Computed values

UZrS₂Se₂ (space group Pmn2₁)
functional: PBEsol
density: 7.811 g/cm³
mean distance to the nearest neighbour: 2.724 Å
lattice constant a: 3.923 Å
lattice constant b: 7.231 Å
lattice constant c: 8.264 Å
mean distance from U to its 9 nearest neighbours: 2.869 Å

ordered Hf₂In₀.₇₅Ga₀.₂₅C (space group Imm2)
functional: r2SCAN
density: 11.40 g/cm³
mean distance to the nearest neighbour: 2.465 Å
lattice constant a: 3.302 Å
lattice constant b: 29.18 Å
lattice constant c: 5.713 Å
mean distance from Ga to its 12 nearest neighbours: 3.166 Å

Y7CoIrTe2 (space group Cm)
functional: r2SCAN
density: 6.377 g/cm³
mean distance to the nearest neighbour: 2.925 Å
lattice constant a: 18.36 Å
lattice constant b: 3.917 Å
lattice constant c: 9.560 Å
β of the conventional cell: 121.2 °

ordered FeSi₀.₅Ge₀.₅ (space group P4/mmm)
functional: r2SCAN
density: 8.075 g/cm³
mean distance to the nearest neighbour: 2.421 Å
mean distance from Si to its 8 nearest neighbours: 2.421 Å
mean distance from Ge to its 8 nearest neighbours: 2.421 Å

Ti₂HfTe₄Se₂ (space group C2/c)
functional: r2SCAN+D3(BJ)
density: 6.512 g/cm³
mean distance to the nearest neighbour: 2.666 Å
lattice constant a: 6.521 Å
lattice constant b: 11.30 Å
lattice constant c: 13.04 Å
β of the conventional cell: 90.37 °

CuSc₅Se₅S₃ (space group Cm)
functional: HSE06
density: 3.999 g/cm³
mean distance to the nearest neighbour: 2.494 Å
lattice constant a: 13.33 Å
lattice constant b: 7.694 Å
lattice constant c: 7.746 Å
β of the conventional cell: 125.5 °

HfTiSe4 (space group P2/m)
functional: r2SCAN+D3(BJ)
density: 6.392 g/cm³
mean distance to the nearest neighbour: 2.585 Å
mean distance from Hf to its 6 nearest neighbours: 2.642 Å
mean distance from Ti to its 6 nearest neighbours: 2.573 Å

ordered Zr₀.₇₅Ti₀.₂₅SiO₄ (space group C2)
functional: r2SCAN
density: 4.959 g/cm³
mean distance to the nearest neighbour: 1.726 Å
lattice constant a: 6.646 Å
lattice constant b: 10.46 Å
lattice constant c: 6.646 Å
β of the conventional cell: 90.01 °